Simulation summary

| crystal | symmetry | theory | atomic volume [Å³ per atom] |
|---|---|---|---|
| ZrMoWN3 | Cmc21 | PET-MAD-S 1.6 (machine-learned potential) | 10.8 |
| SiC3 | P-4m2 | MEAM (force field) | 7.0 |
| CaMgZn2Sn2Se8 | C2 | PET-MAD-S 1.6 (machine-learned potential) | 28.7 |
| HfZrSn2S8 | C2/m | PET-MAD-S 1.6+D3(BJ) (machine-learned potential) | 23.1 |
| Al8C3Si3 | Cm | LDA | 15.1 |
| CdInGaSe4 | I-4 | GGA-PBE | 28.4 |
| Y2Sc6AlInN10 | P1 | PET-OMAD-S (machine-learned potential) | 11.7 |
| BaCaH4Ge2O8 | I-4 | MACE-MPA-0 (machine-learned potential) | 12.0 |